First-principles data

ScMgAu (P-62m)
functional: r²SCAN
modulus of elasticity in shear: 18 GPa
Young's modulus E: 51 GPa

LiBaAs (P63/mmc)
functional: r²SCAN
modulus of elasticity in shear: 29 GPa
Young's modulus E: 70 GPa

Li4SiO4 (Cmcm)
functional: r²SCAN
modulus of elasticity in shear: 59.8 GPa
Young's modulus E: 149 GPa
observed: Li4SiO4 (P21/m): Young's modulus 138 GPa (ceramic)

GdBeGa (P-6m2)
functional: r²SCAN
modulus of elasticity in shear: 45.1 GPa
Young's modulus E: 113 GPa

CsGdGeS4 (P21)
functional: r2SCAN+rVV10
modulus of elasticity in shear: 15 GPa
Young's modulus E: 38 GPa

LuMgPd (P-62m)
functional: r²SCAN
modulus of elasticity in shear: 22 GPa
Young's modulus E: 61 GPa

fluorite-type SrCl2 (Fm-3m)
functional: r2SCAN+rVV10
modulus of elasticity in shear: 16 GPa
Young's modulus E: 42 GPa
observed: shear modulus 14.34 GPa (fluorite, 300 K, Hill average of single-crystal constants, pulse ultrasonic elastic constants)

VFeCoBe (F-43m)
functional: r²SCAN
modulus of elasticity in shear: 156 GPa
Young's modulus E: 386 GPa

La2RhTl8 (P4/mmm)
functional: r²SCAN
modulus of elasticity in shear: 26.7 GPa
Young's modulus E: 69 GPa

BiCuSe2 (P3m1)
functional: r2SCAN+rVV10
modulus of elasticity in shear: 24 GPa
Young's modulus E: 64 GPa

ScTa3S6 (P6322)
functional: r²SCAN
modulus of elasticity in shear: 68.1 GPa
Young's modulus E: 166 GPa

ordered BeI1.5Cl0.5 (C2)
functional: r2SCAN+rVV10
modulus of elasticity in shear: 12 GPa
Young's modulus E: 28 GPa